DFT results

Zn$_2$SiSe$_4$ in No. 121 by r²SCAN shifted to the HSE06 gap → static refractive index n(0) 2.47, electronic part of the relative permittivity (ε$_{el}$) 6.08, refractive index at 589 nm 2.61, zero-frequency electronic birefringence Δn(0) 0.020, birefringence (λ = 589 nm) 0.011, Abbe coefficient 14
C$_{14}$H$_9$IN$_4$O$_2$ in No. 2 by r²SCAN+rVV10 → E above hull 403 meV/atom, atomization energy per atom 5.12 eV per atom, mass density 2.05 g/cm³, DFT+SOC formation energy 0.053 eV per atom
Sr2Pt8Ge in Amm2 by r2SCAN → ⟨V$_{Bader}$⟩(Sr) 17.0 Å3, ⟨V$_{Bader}$⟩(Pt) 20.2 Å3, ⟨V$_{Bader}$⟩(Ge) 14.1 Å3
TlMnInF$_6$ in No. 163 by r²SCAN+U → 6s orbital population per Tl atom (occupied states) 1.9, barycentre of the filled part of the Tl 6s band referenced to the valence band edge E$_v$ -2.60 eV, 6p orbital population per Tl atom (occupied states) 0.3, barycentre of the filled part of the Tl 6p band referenced to the valence band edge E$_v$ -4.11 eV, 3d orbital population per Mn atom (occupied states) 5.1, barycentre of the filled part of the Mn 3d band referenced to the valence band edge E$_v$ -1.67 eV
K$_2$NiPuO$_6$ in No. 139 by r²SCAN+U → 3p orbital population per K atom (occupied states) 5.9, barycentre of the filled part of the K 3p band referenced to the valence band edge E$_v$ -11.43 eV, 3d orbital population per Ni atom (occupied states) 8.0, barycentre of the filled part of the Ni 3d band referenced to the valence band edge E$_v$ -3.69 eV, 6d orbital population per Pu atom (occupied states) 1.7, barycentre of the filled part of the Pu 6d band referenced to the valence band edge E$_v$ -3.58 eV
Sc$_3$RuGa$_2$AlGe$_2$ in No. 38 by r2SCAN → second-order elastic constant C$_{11}$ 207 GPa, second-order elastic constant C$_{12}$ 79.5 GPa, second-order elastic constant C$_{13}$ 76.2 GPa, second-order elastic constant C$_{22}$ 187 GPa, second-order elastic constant C$_{23}$ 51.8 GPa, second-order elastic constant C$_{33}$ 188 GPa
Y$_2$Fe$_5$Si$_4$ in No. 69 by r2SCAN → formation energy -0.4 eV per atom
CdZn$_2$Se$_3$ in No. 9 by r²SCAN+rVV10 → effective mass of holes at 18° to the ab-plane normal 0.61 m_e, effective hole mass along a direction 18° from the a axis 0.71 m_e, hole effective mass along [010] 0.86 m_e
Sr$_2$Pd$_4$In$_3$Sn in No. 115 by r2SCAN → optical reflectivity R at 450 nm 49 %, optical reflectivity R at 550 nm 72 %, optical reflectivity R at 633 nm 76 %, optical reflectivity R at 650 nm 76 %
Li$_2$MnO$_2$F in No. 2 by r²SCAN+U shifted to the HSE06 gap → refractive index n for 589 nm light polarised at 44° to the c axis 1.73, refractive index n for 589 nm light polarised at 46° to the c axis 1.91, refractive index at 589 nm for light polarized at 6° to a 2.05
Cs$_2$LiWF$_6$ in No. 59 by HSE06 → calculated electronic band gap 3.7 eV
KLiLaTe$_4$ in No. 129 by r²SCAN+rVV10 → interband imaginary permittivity ε″ at 0.5 eV 17, interband imaginary permittivity ε″ at 0.75 eV 8.3, interband imaginary permittivity ε″ at 1 eV 4.2, interband imaginary permittivity ε″ at 1.25 eV 2.2, interband imaginary permittivity ε″ at 1.5 eV 1.5, interband imaginary permittivity ε″ at 2 eV 1.2
Sr$_2$YPdO$_6$ in No. 225 by r2SCAN → nearest-neighbour bond length d(Pd–O) 1.94 angstrom, nearest-neighbour bond length d(Y–O) 2.16 angstrom, nearest-neighbour bond length d(Sr–O) 2.91 angstrom
Sr2CuFeO6 in Fm-3m by r²SCAN+U → formation energy -1.9 eV per atom
Rb$_2$AuH$_3$ in No. 15 by r2SCAN → second-order elastic constant C$_{44}$ 4.9 GPa, second-order elastic constant C$_{55}$ 6.4 GPa, second-order elastic constant C$_{66}$ 8.3 GPa, second-order elastic constant C$_{15}$ -0.5 GPa, second-order elastic constant C$_{25}$ 3.7 GPa, second-order elastic constant C$_{35}$ 1.2 GPa
Ge3AsP2 in C2/m by GW (G0W0@r²SCAN) → calculated electronic band gap 1.2 eV
FeNi5 in Cmmm by r2SCAN → d(log moment)/d(log volume) 0.52, bulk modulus of elasticity 214 GPa
CuMg$_2$V$_2$O$_8$ in No. 14 by r2SCAN → mean Bader charge on copper atoms 1.27 e, mean Bader charge on magnesium atoms 1.77 e, mean Bader charge on vanadium atoms 2.27 e, mean Bader charge on oxygen atoms -1.17 e
ScZrIr in Pnma by r2SCAN → V$_{zz}$(Sc) -1.60 ×10²¹ V/m², η$_Q$(Sc) 0.17, unsigned quadrupole coupling constant (QCC) of Sc 8.49 MHz, frequency of the uppermost Sc NQR line 1.81 MHz, V$_{zz}$(Zr) -2.88 ×10²¹ V/m², η$_Q$(Zr) 0.72
AgCu$_2$TeSe in No. 11 by r2SCAN → volume 21 A^3/atom
SnPuLi₂Br₈ in P-1, No. 2 by r²SCAN+rVV10 shifted to the HSE06 gap → calculated blueshift of the absorption onset from the bandgap 0.15 eV, direct optical absorption onset E$_{onset}$ at 10 μm⁻¹ 1.23 eV, direct absorption coefficient at 589 nm 1.9 per μm, theoretical maximum power conversion efficiency of a 0.5 μm thick solar cell from direct absorption 24.3 %
Sr$_2$Ag$_2$Zn$_{15}$ in No. 166 by r2SCAN → CIELAB lightness 87, a* (CIELAB colour) -1, yellowness (b*) 0.00, CIELAB chroma 1
Ag$_2$SbAsTe$_4$ in No. 10 by HSE06 → calculated band gap in the presence of spin-orbit coupling 0.00 eV
Y$_2$MgIr$_4$Sn$_3$ in No. 115 by r2SCAN → mean Bader charge on yttrium atoms 1.84 e, mean Bader charge on magnesium atoms 1.57 e, mean Bader charge on iridium atoms -1.57 e, mean Bader charge on tin atoms 0.34 e